Calculated properties

Crystal; System; Method; a_iso(¹¹B) [MHz]; Axial part b of the boron-11 hyperfine tensor (where A∥ = a + 2b) [MHz]; C_Q(¹¹B) [MHz]; Site spin magnetisation (Voronoi-cell integration) [electrons]
hexagonal boron nitride; N_B center, at the measured lattice, charge +1, spin 1/2, about D3h symmetry, nucleus: B with 3 N at 1.44 to 1.45 Å, 4.41 Å from the atom with the most spin, mean of 6 alike; PBEsol on HSE06 geometries; 0.04; 0.25; 3.45; 0.001